Computed values

amorphous In-Zn mixed oxide with a molar In-to-Zn ratio of 1:2, Zn atom (neighbours O at 1.94, 1.97, 2.08 and 2.22 Å; H at 1.75 Å; nearest metal Zn at 2.81 Å; 1.75 Å from the defect) at interstitial H (charge -1; as H on metal; nearest metals Zn at 1.8 Å, In at 2.0 Å, In at 2.1 Å, Zn at 2.9 Å and Zn at 2.9 Å) | r2SCAN (remark: not checked against measurements; a learned potential made the glass; usually not the lowest form at this charge; includes a lasting rearrangement of the glass; without the cell's charged background, about 0.2 eV higher per unit of positive charge; with the core hole its sign may differ) | Zn 1s binding energy shift in the initial-state approximation, relative to the Zn mean in the pristine film 0.24 eV | change in the atom's initial-state Zn 1s binding energy on introducing the defect 0.49 eV
PtF6 adsorbed on Si-terminated PtSi(011) (axes b < a < c) precovered with 3.8 CH3 per nm², 1.58 nm² cell | RPBE//rev-vdW-DF2 (remark: the same calculation in rev-vdW-DF2 missed its lab check on clean surfaces; an adsorbed state may be short-lived; it may split as it lands) | E$_{ad}$ (negative = bound) -6.04 eV
GeS$_2$ glass, reaction S-S + H2O → S-OH + H-S of one molecule with one S-S bond, lowest-lying among such bonds considered | r²SCAN+rVV10 (remark: this method missed its lab check on reaction energies; a learned potential made the glass) | energy of reaction from the separated gas molecule and glass, negative when energetically favored 0.56 eV
hydroxyl-covered monoclinic HfO$_2$(001) with 7.6 bridged OH groups per nm², band of the Hf-O stretch of OH bonded to three Hf (mixed with the symmetric Hf-O stretch of OH bonded to two Hf; the higher in wavenumber of 2 such; one mode per cell) at the reacting site before the step O-H* + O-HfCl3* → (O)2HfCl2* + HCl (earlier: HfCl4 binds at O-H and loses Cl as HCl; one surface proton had also moved), lateral cell size 1.1 nm² | PBEsol (remark: not checked against measurements; less sure, as it couples to atoms that were held) | out-of-plane IR intensity per cell 0.0 km/mol
wurtzite-phase AlN (0001) layer between two grounded Ti-terminated TiN (111) contacts, 8 cation planes thick, rock-salt TiN strained to fit the film, abrupt single-domain model, with 1/3 N added for each outermost cation at its top interface, polarized away from the top interface | LDA on r²SCAN+rVV10 geometries (remark: not checked against measurements; sensitive to spin in the reference capacitor) | top-interface n-type SBH change from its stoichiometric value 0.71 eV
reaction Rh(CH2CHCHCH2)(Cp)* → Rh(CH2CHCHCH)(Cp)* + H* on Rh(100) | RPBE//rev-vdW-DF2 (remark: this method puts whole depositions too far uphill; an adsorbate's ring lies on the surface, and has nearly left its metal) | reaction energy at infinite separation of the adsorbed species -0.17 eV
reaction Ir(MeCp)(chd)* → Ir(cyclo[CH2CHCHCHCHCH])(MeCp)* + H* on Ir(211) precovered with 7.7 NH per nm², 1.82 nm² cell, chd: 1,3-cyclohexadiene | harmonic transition-state theory on RPBE//rev-vdW-DF2 (remark: an adsorbate's ring lies on the surface, and has nearly left its metal; the barrier may be far too high, as the path may not begin at the reactant's lowest pose; the barrier may be too low, as DFT didn't follow the whole path; DFT didn't follow the whole path; may be too fast, as any rise to the separated fragments isn't counted; the reactant is unbound in this method, so this means little) | log₁₀ of the forward rate constant k$_f$ (s⁻¹) at 200 °C -1.3 | log₁₀ of the forward rate constant k$_f$ (s⁻¹) at 300 °C 1.4 | log₁₀ of the forward rate constant k$_f$ (s⁻¹) at 400 °C 3.2
diamond cubic Si (Fd-3m), S on Si's site next to Se on Si's site, charge +1, spin 1/2, about C3v symmetry, nucleus: Si with 4 Si at 2.35 to 2.37 Å, 5.9 Å from the atom with the most spin, mean of 6 alike | r²SCAN on HSE06 geometries (remark: probably depends on the cell's size; sensitive to the k-mesh) | net unpaired spin inside the atomic Voronoi polyhedron 0.007 electrons
CHCHCHC on Al-terminated Ni$_2$Al$_3$(10$\bar{1}$1) | rev-vdW-DF2 (remark: this method missed its lab check) | formation energy relative to CH$_4$(g) and H$_2$(g) 3.77 eV
gas-phase abstraction Ru(cod)(CO)3 + O → Ru(cyclo[CH2CH2CHCHCH2CHCHCH])(CO)3 + OH, cod: 1,5-cyclooctadiene | ωB97M-V//ωB97X-D3(BJ) (remark: this method missed its lab check on activation energies; the saddle lies below the separated products) | activation enthalpy ΔH‡ at 298 K for the triplet pathway from isolated reactants -84.3 kJ/mol
lanthanum and hydrogen co-doped monoclinic Hf$_{0.5}$Zr$_{0.5}$O$_2$ (P21/c) with cation-site and anion-site dopant fractions of 6.25% and 3.12% respectively, fully relaxed Hf$_{15}$Zr$_{15}$La$_2$O$_{62}$H$_2$ supercell, one special quasi-random structure | HSE06 (remark: not checked against measurements) | ε$_∞$ (mean) 4.40
SiHI$_2$ on Ni/Si-terminated NiSi(111) with 7.8 preadsorbed Ni atoms/nm², simulation cell of 1.16 nm² in the surface plane | r²SCAN+rVV10//rev-vdW-DF2 (remark: the same calculation in rev-vdW-DF2 missed its lab check on clean surfaces; an adsorbate has partly split; an adsorbed state may be short-lived) | formation energy taking HI(g), SiH$_4$(g) and H$_2$(g) as reference states -4.62 eV
CuAl$_2$ (I4/mcm), La on the Al site (LaAl) | optB86b-vdW on r²SCAN geometries (remark: not checked against measurements) | solution energy of La relative to bulk La and bulk Al -0.09 eV
InP (F$\bar{4}$3m), substitutional Mn on the In site at the P core of the Lomer edge dislocation, Burgers vector 1/2⟨110⟩, line along ⟨110⟩, glide plane (001), core structure: 5/7 ring, one defect per 16.7 Å of line | r2SCAN (remark: this method missed its lab check in Si; the crystal between the cell's cores is strongly sheared) | binding energy to the dislocation in charge state 0 (positive = attractive) 0.53 eV
Al$_3$Zr (I4/mmm), isolated 2 nm thick (101) slab, D023, 41 atomic planes, Al on top and bottom, termination cut 0.49 Å over the next Al layer, 300 K, j ∥ [010] | r2SCAN (remark: not checked against measurements) | ballistic Landauer conductance per unit width at μ − E$_F$ = -0.2 eV 9.19 G₀/nm | ballistic Landauer conductance per unit width at μ − E$_F$ = -0.1 eV 10.1 G₀/nm | ballistic Landauer conductance per unit width at μ − E$_F$ = +0.1 eV 8.74 G₀/nm | ballistic Landauer conductance per unit width at μ − E$_F$ = +0.2 eV 8.00 G₀/nm
wurtzite AlN, pair made of Y on the Al site and a native N interstitial ($\mathrm{Y_{Al}}$–$\mathrm{N_{i}}$), charge 0, spin 1/2, about Cs symmetry, nucleus: Al with 4 N at 1.90 to 1.92 Å, 2.96 Å from the atom with the most spin | DD-PBE0 on HSE06 geometries | aluminum-27 nuclear quadrupole coupling eQV_zz/h 2.18 MHz | net unpaired spin inside the atomic Voronoi polyhedron -0.002 electrons
VP$_2$ (C2/m), crystal structure from r²SCAN, cell edges b, c, a in order of increasing length | PBEsol | ρ$_{0λ}$ from the directionally averaged conductivity in the constant-mean-free-path approximation 85.0 ×10⁻¹⁶ Ω m²
hydroxylated m-ZrO$_2$($\bar{1}$11) slab with 4.5 bridge-bonded OH per nm² of surface, P atom (in ClP; bonded to Cl, and to 2 O of the surface) of reacted PCl3 (split into ClP (on O) and 2 × Cl (on Zr)), surface concentration Γ = 0.75 nm⁻² | HSE06 ΔSCF on r²SCAN+rVV10 geometries (remark: its lab check passed, but had no case like this; other products may be lower) | E$_B$(P 2p3/2) (adsorbate-free surface E$_{vac}$ = 0, calibrated to one experimental line) 137.78 eV
amorphous Ga-Zn mixed oxide with a molar Ga-to-Zn ratio of 1:2, nearest metal to an H on metal at an O vacancy holding one H (charge -1; with two electrons trapped on metals) | LAK on r²SCAN geometries (remark: such values missed their lab check; a learned potential made the glass; some sites may ionize in a larger cell; some sites include a lasting rearrangement of the glass; most sites are probably less stable than at charge +1) | ⁷¹Ga QCC magnitude (C_Q), max. of 10 sites where the metal is Ga 28.1 MHz | 1σ spread in the absolute ⁷¹Ga quadrupole coupling constant C_Q across 10 sites where the atom is Ga 6.3 MHz
CHCHCCHCHCC on Al-terminated NiAl(100) | rev-vdW-DF2 | net Bader charge of the adsorbate -4.71 e | ΔΦ$_{ads}$ at an area of 1.0 nm² per adsorbate -0.22 eV | wavenumber of the stiffest harmonic adsorbate mode 2983 cm⁻¹
(0001)-oriented β-Si$_3$N$_4$ with 6.0 NH$_2$ and 6.0 NH surface species per nm², band of the wag of NH2 bonded to Hf and Si (mixed with the twist of NH2 bonded to Hf and Si; the 2nd highest in wavenumber of 4 such; one mode per cell) at the reacting site after the step N-H* + HfBr4 → N-HfBr3* + HBr, lateral cell size 1.5 nm² | rev-vdW-DF2 (remark: such values missed their lab check in r2SCAN+rVV10; the product may have lower forms) | harmonic frequency 1010 cm⁻¹
W on Ga's site with added H near the interface of amorphous Al2O3 on β-Ga2O3(-201), 0.3 Å from interface 1 on the β-Ga$_2$O$_3$ side | r2SCAN (remark: one site in one model; not checked against measurements) | E$_b$(H) at constant q = +1 (vs. free H atom, E$_b$ > 0 means bound) 2.24 eV | E$_b$(H) at constant q = 0 (vs. free H atom, E$_b$ > 0 means bound) 2.90 eV | binding energy (positive if bound) relative to a free H atom (Fermi level at the CBM of β-Ga2O3) 2.24 eV
gaseous ethyldimethylamine (NEtMe2), C atom (bonded to 2 H, N and C), isolated molecule | all-electron r²SCAN ΔSCF on r²SCAN+rVV10 geometries | C 1s chemical shift referenced to the carbon atom bonded to 4 H in the free CH$_4$ molecule 0.36 eV
reactant complex of the gas-phase oxygen transfer Rh(hfac)(CO) + N2O → RhO(hfac)(CO) + N2, singlet; hfac: hexafluoroacetylacetonate | ωB97M-V//ωB97X-D3(BJ) (remark: not checked against measurements) | enthalpy change from the free reactants at 298 K -93.5 kJ/mol